{"formula": "β-gallium sesquioxide", "case": "K_{Ga}, 6-fold O-coordinated Ga site, mean distance 2.00 Å, total magnetic moment 1 μB for q = -1 and 0 μB for q = -2", "xc": "DD-r²SCAN", "remark": "one charge is never the lowest (negative U); the host also self-traps holes; such values missed their lab check", "E_em^vert (h⁺ capture, initial q = -2) [eV]": 1.14, "vertical photoionization energy for hole emission from charge state -1 [eV]": 3.76}